DFT results

With GAM, we obtain for CO₂ [P4₂/mnm, #136] (starting from the P41212 structure) (remark: doubtful: it includes the strain energy of another functional's geometry) a ΔE_f of -1.30 eV atom⁻¹.

With PBEsol+DMFT, we obtain for MnZn2InN [P4/mmm] (on the lattice of MnCo2InN) a largest persistent d-electron local moment in the paramagnet of 1.819 μB, a max. instantaneous d moment of 2.469 μB and a quasiparticle mass renormalisation of 3.748.